Computed values

According to PET-OMat-S (machine-learned potential), TaNbC2 (P4/mmm) has a lowest optical-branch frequency at the BZ center (negative for an imaginary mode) of 165.5 cm⁻¹.

According to r2SCAN+D3(BJ), CaSrSn2O6 (Fm-3m) has a hole conductivity effective mass (directional harmonic mean) of 1.033 m_0.